DFT results

PBEsol run on In3P2Sb [Cm] finished: bulk modulus = 56 GPa
r2SCAN run on NbMo2VSi4 [Pmm2] finished: density of states within about 0.2 eV of the Fermi level = 0.524 states/eV per atom
PBEsol run on tetragonal Mo4CuGa [I422, No. 97] finished: lowest optical phonon at the zone centre (negative if imaginary) = 115.8 cm⁻¹, resistivity from phonons at 300 K (in the basal plane) = 98.67 μΩ cm, resistivity from phonons at 300 K (along c) = 58.79 μΩ cm, electron-phonon coupling constant λ = 0.467, electrons' mean free path at 300 K = 3.073 nm
r2SCAN+rVV10+SOC run on monoclinic Cu2ZrTe3 [C2/m, No. 12] finished: density of states within about 0.4 eV of the Fermi level = 0.100 states/eV per atom
HSE06 run on Zr2CN [Pmmn] finished: computed band gap = 0.00 eV
optB88-vdW run on cubic In4PBi3 [P-43m, No. 215] finished: volume = 36.9 Å³/atom
PET-OMAD-S (machine-learned potential) run on rhombohedral Al4PSb3 [R3m, No. 160] finished: lowest optical phonon at the zone centre (negative if imaginary) = 40.54 cm⁻¹
WC run on Ru4NiPdAl4 [Amm2] finished: density of states within about 0.2 eV of the Fermi level = 1.092 states/eV per atom
rVV10 run on triclinic As4S3O [P1, No. 1], under biaxial strain of -3% in the (001) plane finished: lowest optical phonon at the zone centre (negative if imaginary) = 42.58 cm⁻¹
r2SCAN+D3(BJ)-ATM run on V2Al [Cmcm], +1% biaxial strain in the (010) plane finished: volume = 13.8 Å³/atom
r2SCAN run on tetragonal PbLaO2Br [I4mm, No. 107] finished: electron effective mass = 0.47 m_e
r2SCAN run on monoclinic antimonic oxide (Sb2O5) [C2/c, No. 15] (remark: without LO-TO splitting) finished: highest zone-center phonon = 863 cm-1
r2SCAN run on tetragonal Zr2Ag3 [P4/nmm, No. 129], under biaxial strain of +2% in the (100) plane finished: volume = 19.5 Å³/atom
MACE-MPA-0 (machine-learned potential) run on NbAu2 [I4/mmm] finished: shear modulus (Hill average) = 43.71 GPa, Young's modulus (Hill average) = 120.3 GPa, elastic constant C11 = 202.0 GPa, elastic constant C12 = 134.9 GPa, elastic constant C13 = 145.4 GPa, elastic constant C33 = 206.1 GPa
MS2 run on tetragonal BaIr2P2 [I4/mmm, No. 139], at the lattice parameters of BaIr2As2 finished: computed band gap = 0.00 eV
r2SCAN run on SrSeO4 [I41/a], -0.75% biaxial strain in the (001) plane finished: static dielectric constant = 9.0
PET-OMat-S (machine-learned potential) run on CaYIr4 [F-43m], +3% biaxial strain in the (001) plane, other dimensions held finished: energy relative to the unstrained cell = 36.63 meV/atom, mean in-plane stress, positive in tension = 9.858 GPa
r2SCAN run on Mg2Zn2CdO5 [Cm] finished: mean distance from Zn to its 4 nearest neighbours = 1.981 Å, mean distance from Cd to its 4 nearest neighbours = 2.186 Å
MACE-MPA-0 (machine-learned potential) run on rhombohedral BSiAsN4 [R3, No. 146] finished: shear modulus (Hill average) = 40.09 GPa, Young's modulus (Hill average) = 108.6 GPa, elastic constant C11 = 246.4 GPa, elastic constant C12 = 85.48 GPa, elastic constant C13 = 66.00 GPa, elastic constant C33 = 198.0 GPa
r2SCANh run on zincblende aluminum monophosphide, under biaxial strain of -2.4% in the (111) plane finished: computed band gap = 2.19 eV [expt.: unstrained AlP (F-43m): band gap 2.5 eV (0 K)]
LDA run on Ta2Ge [I4/mmm] finished: volume = 16.4 Å³/atom
PBEsol run on trigonal CsRbLiRhBr6 [P3m1, No. 156] (remark: doubtful) finished: hole mass (harmonic mean over directions) = 2.403 m_e
PBEsol run on SiGe [Amm2] finished: volume = 21.3 Å³/atom
r2SCAN run on A15 Mo3Pt [Pm-3n] finished: bulk modulus = 285 GPa